First-principles data

Experiment gives HfO2 (phase not stated) an electron affinity of 2.7 eV. According to PBEsol, a HfO2(100) slab (P42/nmc, No. 137) (d_slab = 3.6 Å) has a CBM depth below vacuum of 2.26 eV.